DFT results

formula  system  method  remark  highest occupied level of the slab (after the step, with any gaseous product gone, relative to vacuum) [eV]  lowest unoccupied level of the slab (after the step, with any gaseous product gone, relative to vacuum) [eV]
Si(110) with a single hydrogen atom chemisorbed on each first-layer silicon atom  etch step (*Si)(*SiH)SiBr2 + Br2(g) → (*Si)SiBr3 + *SiHBr (Br2 breaking the Si-Si chain bond; once the site has reacted with 1 HBr), 1.25 nm² cell  r2SCAN+rVV10  a ligand bridges two atoms, which the equation doesn't show; its k-points omit Γ, so the gap may be too wide  -5.65  -4.30